The (40-41) surface of Mg24IrN15 (space group R-3) was studied in r²SCAN, where its E_surf equals 1.09 J/m2.

The (01-18) surface plane of Zr2Cd3 (space group R-3m) was studied in PBEsol, where its E_surf equals 1.10 J/m2.

Within r²SCAN, the (100) surface plane of Ba2BiScO6 (space group Fm-3m) is found to have an E_surf of 1.11 J/m2.

The (100) surface plane of orthorhombic perovskite yttrium scandate was studied in r²SCAN, where its E_surf equals 1.50 J/m2.

The (100) surface of Ti5Ru10Sn2Si3 (space group C2/m) was studied in r2SCAN+rVV10, where its E_surf equals 3.03 J/m2.

The (100) surface plane of Hf3Re3N (space group Fd-3m) was studied in PBEsol, where its E_surf equals 3.12 J/m2.

The (101) surface plane of Cs2HfW2TeO12 (space group C2/m) was studied in r²SCAN, where its E_surf equals 0.75 J/m2.

Within r²SCAN, the (0001) surface plane of Zr2WRe3 (space group R-3) is found to have an E_surf of 3.04 J/m2.

Within r²SCAN, the (0001) surface of In2GaN3 (space group P61) (remark: may be polar) is found to have an E_surf of 2.11 J/m2.

The (010) surface plane of Cu11Au7Si2 (space group Cm) was studied in r²SCAN, where its E_surf equals 1.23 J/m2.

Within r²SCAN, the (10-13) surface plane of PtZn3 (space group P63/mmc) is found to have an E_surf of 1.10 J/m2.

The (100) surface of Li3Ti3Ta5Co8Si8 (space group Amm2) (no spin) was studied in r²SCAN, where its E_surf equals 2.60 J/m2.

The (02-21) surface plane of SrPbGaTaO6 (space group R3) was studied in r²SCAN, where its E_surf equals 1.04 J/m2.

The (22-1) surface plane of CaHfW2N6 (space group C2/c) was studied in r²SCAN, where its E_surf equals 1.35 J/m2.

The (001) surface plane of ScVCo2Bi2 (space group I-42d) (no spin) was studied in r²SCAN, where its E_surf equals 1.43 J/m2.

Within PBEsol, the (110) surface plane of HfZn (space group Cmcm) is found to have an E_surf of 1.93 J/m2.

The (210) surface plane of WB2 (tungsten diboride) (space group Pmmn) was studied in r²SCAN, where its E_surf equals 3.47 J/m2.

Within r²SCAN, the (311) surface plane of V2TcFe (space group Fm-3m) is found to have an E_surf of 2.93 J/m2.

The (0001) surface plane of CsLa2Y2Te5 (space group P63/mmc) (another cut) was studied in r2SCAN+rVV10, where its E_surf equals 0.63 J/m2.

The (111) surface plane of K3LuF6 (space group Ia-3) was studied in r2SCAN+rVV10, where its E_surf equals 0.38 J/m2.

The (21-31) surface plane of PaNi5 (space group P6/mmm) was studied in r²SCAN, where its E_surf equals 2.22 J/m2.

Within r²SCAN, the (101) surface of SrZnF4 (space group I41/a) is found to have an E_surf of 0.61 J/m2.

The (100) surface plane of CrOF3 (chromium oxide trifluoride) (space group P41) was studied in r2SCAN+U+rVV10, where its E_surf equals 0.30 J/m2.

The (201) surface of TbRu2P (space group Pnma) was studied in r²SCAN, where its E_surf equals 1.68 J/m2.